With SevenNet-l3i5 (machine-learned potential), we obtain for NbAuAl (P6₃/mmc, hexagonal) a lowest zone-center optical phonon frequency (negative if imaginary) of 15.59 cm⁻¹.

With r2SCAN meta-GGA, we obtain for D022 TaAl₃ (-0.5% biaxial strain in the (100) plane) a lowest zone-center optical phonon frequency (negative if imaginary) of 167.1 cm⁻¹.

With HSE06 hybrid DFT, we obtain for Cr₂Ta₂C₃ (C2/m, monoclinic) an atomic volume of 10.7 Å3/atom.

With optB88-vdW, we obtain for Ta₂WMoC₄ (Amm2, orthorhombic) a density of states N(E) averaged over approximately EF ± 0.2 eV of 0.641 states/eV per atom.